Calculated properties

DFT (r2SCAN) predicts that AuK2P (Cmcm) has an incompressibility of 25 GPa.
RPBE gives a (111)-oriented surface of Ga2Ni21B6 (Fm-3m) an adsorption energy of atomic hydrogen at the GGA-RPBE level of -0.55 eV, a *CH3 adsorption energy ΔE from RPBE of 0.60 eV and a RPBE adsorption energy of H relative to that of CH3 of -1.15 eV.
DFT-PBEsol predicts that a (102)-oriented surface of IrLa4 (Pbcm) has an E_vac − E_F of 2.69 eV.
DFT (r2SCAN) predicts that AlZr4C2 (Cmcm) has an average volume per atom of 16.7 Å3/atom.